crystal  symmetry  theory  DOS near E_F (about ±0.2 eV) [states/eV per atom]
Ba2IrO3  Immm  HSE03  0.241